First-principles data

Crystal  System  Functional  Remark  Result
substitutionally Br-doped w-CdS (P6_3mc), Br on 6.25% of the S sites, 1.2×10²¹ cm⁻³  periodically repeated neutral impurity, at the pure host's r2SCAN+rVV10 lattice constants, SOC not included  TASK on r2SCAN geometries  the same calculation in HSE06 missed its lab check  optical bandgap increase with EF raised rigidly in the undoped host bands to give the same electron count 1.312 eV; electron effective mass from the plasma frequency (undoped host, rigid bands, same n) 0.530 m₀; unscreened plasma energy Ep for an equal density of conduction electrons in the frozen band structure of the undoped crystal 1.80 eV
Cd-doped GaAlAs₂ (P-4m2, 3.12% of Ga sites substituted, 3.4×10²⁰ cm⁻³)  periodically doped ordered alloy, neutral impurities, r2SCAN cell parameters from before doping, excluding SOC  LAK on r2SCAN geometries  the same calculation in HSE06 missed its lab check  shift of the absorption onset to higher energy on adding as many holes to the rigid bands of the undoped host 0.153 eV; optical hole mass with EF shifted rigidly in the undoped host bands to give the same hole count 0.483 m₀; unscreened free-carrier plasma energy from rigid emptying of the undoped host's valence bands to the same hole concentration 0.988 eV
ZnSe (F-43m) with 6.25% of the Se atoms replaced by N (1.4×10²¹ cm⁻³)  neutral dopants in a periodic supercell, undoped r2SCAN lattice parameters, without SOC  HSE06 on r2SCAN geometries  this method missed its lab check  shift of the absorption onset to higher energy on adding as many holes to the rigid bands of the undoped host 0.441 eV; optical hole mass with EF shifted rigidly in the undoped host bands to give the same hole count 0.693 m₀; unscreened free-carrier plasma energy from rigid emptying of the undoped host's valence bands to the same hole concentration 1.65 eV
Mg-doped GaAlAs₂ (P-4m2, 6.25% of Ga sites substituted, 6.8×10²⁰ cm⁻³)  periodically doped ordered alloy, neutral impurities, r2SCAN cell parameters from before doping, excluding SOC  HSE06 on r2SCAN geometries  this method missed its lab check  blue shift of the absorption edge 0.290 eV; hole conductivity effective mass 0.488 m₀; intraband plasma frequency 1.39 eV
heavily doped CdTe (F-43m) with 3.12% substitution of Cd by Al ([Al] = 4.5×10²⁰ cm⁻³)  periodically repeated neutral impurity, at the pure host's r2SCAN+rVV10 lattice constants, SOC not included  HSE06 on r2SCAN geometries  this method missed its lab check  optical bandgap increase with EF raised rigidly in the undoped host bands to give the same electron count 1.142 eV; electron effective mass from the plasma frequency (undoped host, rigid bands, same n) 0.342 m₀; unscreened plasma energy Ep for an equal density of conduction electrons in the frozen band structure of the undoped crystal 1.35 eV
InN (P63mc) with C on 1.39% of the In sites (4.5×10²⁰ cm⁻³)  periodic array of neutral dopants, at the undoped r2SCAN lattice, site symmetry m, no spin-orbit coupling  r2SCAN  the same calculation in HSE06 missed its lab check  blue shift of the absorption edge of the undoped host at the same electron concentration in jellium 1.351 eV; optical mass m_opt with the donors replaced by host atoms and jellium at the same free-electron count 0.334 m₀; bare plasma frequency ωp of the dopant-free host with equally many electrons in jellium 1.36 eV
ZnTe (F-43m) with Li on 3.12% of the Zn sites (5.6×10²⁰ cm⁻³)  periodic array of neutral dopants, at the undoped r2SCAN+rVV10 lattice, no spin-orbit coupling  TASK on r2SCAN geometries  the same calculation in HSE06 missed its lab check  shift of the absorption onset to higher energy on adding as many holes to the rigid bands of the undoped host 0.281 eV; optical hole mass with EF shifted rigidly in the undoped host bands to give the same hole count 0.518 m₀; unscreened free-carrier plasma energy from rigid emptying of the undoped host's valence bands to the same hole concentration 1.22 eV
substitutionally Sb-doped Zn₂SnO₄ (P₄₁₂₂) (25% of Sn sites, 3.1×10²¹ cm⁻³)  neutral dopants in a periodic supercell, undoped r2SCAN lattice parameters, without SOC  LAK on r2SCAN geometries  the same calculation in HSE06 missed its lab check  optical bandgap increase with EF raised rigidly in the undoped host bands to give the same electron count 1.902 eV; electron effective mass from the plasma frequency (undoped host, rigid bands, same n) 0.575 m₀; unscreened plasma energy Ep for an equal density of conduction electrons in the frozen band structure of the undoped crystal 2.72 eV